{"formula": "WMoS3Se", "case": "sheet, -2% uniaxial strain in its plane, at right angles to a shortest lattice vector", "xc": "HSE06", "average electron effective mass [mₑ]": 0.40}
{"formula": "Ni5Co3", "sg": "I-4m2", "xc": "PBEsol", "N(E) within ~0.2 eV of E_F [states/eV per atom]": 1.207, "spin polarisation near the Fermi level [%]": -76.64, "Hill-averaged shear modulus G_H [GPa]": 116.7, "modulus of elasticity (Hill average) [GPa]": 300.2, "second-order elastic constant C11 [GPa]": 327.8, "second-order elastic constant C12 [GPa]": 179.2}
{"formula": "Mo2S2SeTe", "case": "2D sheet, +2.4% in-plane biaxial strain", "xc": "GW (G₀W₀@r2SCAN)", "theoretical energy band gap [eV]": 1.92}
{"formula": "Zn2AgLaSi", "sg": "Imm2", "xc": "PBEsol", "N(E) within ~0.2 eV of E_F [states/eV per atom]": 0.369}
{"formula": "GaZnV", "sg": "P63/mmc", "case": "under 3 GPa", "xc": "OFR2", "N(E) within ~0.2 eV of E_F [states/eV per atom]": 0.604, "spin polarisation near the Fermi level [%]": 36.11, "highest spin magnetic moment among all atomic sites [Bohr magnetons]": 1.108}
{"formula": "RhYC", "sg": "P42/mmc", "xc": "r2SCAN", "ΔH_f [eV per atom]": -0.58}
{"formula": "V3TaHf2C4", "sg": "P-3m1", "xc": "HSE06", "N(E) within ~0.2 eV of E_F [states/eV per atom]": 0.286, "spin polarisation near the Fermi level [%]": 18.71, "highest spin magnetic moment among all atomic sites [Bohr magnetons]": 1.312}
{"formula": "Ag6SO6", "sg": "R-3", "xc": "r2SCAN0", "theoretical direct gap E_g,dir [eV]": 2.353}
{"formula": "Ba2PtNi3", "sg": "R-3m", "case": "-2% uniaxial strain along [0001]", "xc": "PBEsol", "theoretical energy band gap [eV]": 0.00}
{"formula": "AlBN2", "sg": "P3m1", "case": "+1.5% biaxial strain in the (0001) plane, other dimensions held", "xc": "PBEsol", "total (electronic + ionic) dielectric constant": 11.1}
{"formula": "In2Cu2Hf2Se5S", "sg": "Pm", "case": "+3% uniaxial strain along [100], other dimensions held", "xc": "SOGGA", "theoretical energy band gap [eV]": 0.39}
{"formula": "MnCdGe", "sg": "P4/nmm", "xc": "r2SCAN", "cell volume per atom [Å³ per atom]": 18.4}
{"formula": "RuPd5", "sg": "C2/m", "xc": "r2SCAN-L", "N(E) within ~0.2 eV of E_F [states/eV per atom]": 1.688}
{"formula": "FeYC2", "sg": "Amm2", "xc": "HSE06", "remark": "doubtful", "cell volume per atom [Å³ per atom]": 12.5}
{"formula": "Y3GaO6", "sg": "Cmc21", "xc": "r2SCAN", "remark": "doubtful", "hole effective mass (harmonic mean over directions) [mₑ]": 1.900}
{"formula": "Mg3HfTi2Ag6", "sg": "Cmmm", "xc": "r2SCAN", "N(E) within ~0.4 eV of E_F [states/eV per atom]": 0.566, "spin polarisation near the Fermi level [%]": 19.02, "highest spin magnetic moment among all atomic sites [Bohr magnetons]": 1.108}